Simulation summary

formula & space group & system & functional & magnetic moment [μB/atom] \\
\hline
tetragonal MnZn2CoSe4 & P-42m & -0.75% uniaxial deformation along [001] & TM & 1.00 \\